Simulation summary

HfZrO$_4$ (#7), complex formed by Al at the Hf position and N at the O position, polar orthorhombic phase, Hf and Zr in alternate (001) planes, charge +3, spin 1/2, on the O site with 2 Hf and 1 Zr at a mean 2.11 Å, about C1 symmetry, nucleus: Zr with 7 O at 2.05 to 2.32 Å, 3.11 Å from the atom with the most spin by r2SCAN on HSE06 geometries (remark: the isotropic part is numerically unsure by about 3 MHz; the isotropic part lacks core polarization; in a test radical the isotropic part was over 25% off the all-electron value) => a$_{iso}$(⁹¹Zr) -13.8 MHz
monoclinic ZrO$_2$ (#14), complex formed by Sc at the Zr position and Sc at the Zr position, charge -1, spin 1/2, about C1 symmetry, nucleus: Zr with 7 O at 2.05 to 2.24 Å, 2.24 Å from the atom with the most spin by DD-PBE0 on HSE06 geometries (remark: this charge is never the stable one; the isotropic part is numerically unsure by about 3 MHz; the isotropic part lacks core polarization) => a$_{iso}$(⁹¹Zr) 9.02 MHz